Calculated properties

With HSE06 hybrid DFT, we obtain for the W interstitial in zinc-blende GaAs (charge +3, spin 3/2, about Td symmetry, nucleus: Ga with 4 As at 2.37 to 2.53 Å and 1 W at 2.69 Å, 2.69 Å from the atom with the most spin, mean of 4 alike) (remark: the isotropic part lacks core polarization) a principal ⁶⁹Ga hyperfine value (smallest in size) of -44.7 MHz, a principal ⁶⁹Ga hyperfine value (middle in size) of -44.7 MHz and a principal ⁶⁹Ga hyperfine value (largest in size) of -45.5 MHz.
With RPBE//r2SCAN+rVV10, we obtain for the etch step (*NH)Si(CH3)3 + HF(g) → *NH2 + SiF(CH3)3(g) (HF breaking the last Si-N back bond) on α-cristobalite SiO2(101) with 4.9 single silanols per nm² (1.63 nm² cell) (remark: not checked against measurements) a reaction energy (from the separated reactants to the separated products) of -1.06 eV, a reaction energy (from the separated reactants to the adsorbed products, before desorption) of -0.98 eV and a desorption energy of the gaseous product of -0.08 eV.
Calculations on the reaction Ti(N(CH3)2)2Cl2* → Ti(N(CH3)2)2Cl* + Cl* on Al-terminated Al3Ti(110) precovered with 7.1 CH3 per nm² (in-plane cell area 1.4 nm²) with harmonic transition-state theory on RPBE//rev-vdW-DF2 (remark: an adsorbed state may be short-lived; the layer has a lower arrangement that the search missed; the layer rearranges into a higher form than its reference, and a lower one may exist; the search may have missed a lower arrangement of the layer; the layer is metastable; only an estimate, as no saddle converged; may be too fast, as any rise to the separated fragments isn't counted; the reactant is unbound in this method, so this means little) yield a log10 of the forward rate constant in s⁻¹ (200 °C) of -7.2, a log10 of the forward rate constant in s⁻¹ (300 °C) of -3.9 and a log10 of the forward rate constant in s⁻¹ (400 °C) of -1.6.
Calculations on the reaction Al(N(CH3)2)* → Al* + N(CH3)2* on Al/Rh-terminated RhAl(110) precovered with 4.0 Cl per nm² (in-plane cell area 1.01 nm²) with rev-vdW-DF2 (remark: this method puts whole depositions too far uphill; the layer rearranges into a higher form than its reference, and a lower one may exist; an adsorbed state may be short-lived) yield a reaction energy (each species adsorbed separately) of 1.31 eV.
With DFT (PBEsol), we obtain for the band of the wag of H bonded to Mo and Si (the higher in wavenumber of 2 such; one mode per cell) at the reacting site before the step SiH2Cl* → SiH2* + Cl* (earlier: SiH2Cl2 dissociates at its bond to Cl) on clean Mo(110) surface (in-plane cell area of 1.1 nm²) (remark: such values missed their lab check in r2SCAN+rVV10) a harmonic wavenumber of 515 cm-1.
With r2SCAN meta-GGA, we obtain for Ag on Zn's site next to Al on Zn's site in wurtzite ZnO in P63mc (in its lowest form at each charge) (remark: not checked against measurements) a lowest principal value of the elastic dipole (positive if it expands the crystal) (charge +1, Fermi level at the valence band top) of 1.4 eV, a middle principal value of the elastic dipole (positive if it expands the crystal) (charge +1, Fermi level at the valence band top) of 4.2 eV and a highest principal value of the elastic dipole (positive if it expands the crystal) (charge +1, Fermi level at the valence band top) of 7.4 eV.
Calculations on an ordered monolayer of the carboxylic acid C9H18O2 (R-COOH → RCOO* + ½ H2, R = octyl) on bare Rh(111) surface (coverage 5.36 molecules nm⁻², 1 per surface cell) with rev-vdW-DF2 (remark: this kind of calculation missed its lab check; such changes were mostly too negative) yield a change in work function on coating of -1.78 eV.
Calculations on a C-for-Se substitution in rock-salt PbSe with HSE06 hybrid DFT (remark: a further charge may be stable; this method missed its lab check) yield a highest stable charge of 0.00 e and a lowest stable charge of -2 e.